Calculated properties

We ran DFT-LDA on trigonal CoAuPd4Sn6 [P-3m1] and found that its calculated VBM–CBM gap is 0.00 eV. We ran r2SCAN meta-GGA on monoclinic Ga3B5N6Sb2 [Pm] (remark: doubtful: it relaxed to a cell whose proportions differ from the given one's by over 8%) and found that its calculated VBM–CBM gap is 0.00 eV.